Calculated properties

MACE-MPA-0 (machine-learned potential) gives SnTeSe [Cm, monoclinic] a volume per atom of 31.1 A^3/atom.
DFT (PBEsol) predicts that LiInHf2O6 [Pmm2] (at 12 GPa) has a volume per atom of 12.2 A^3/atom.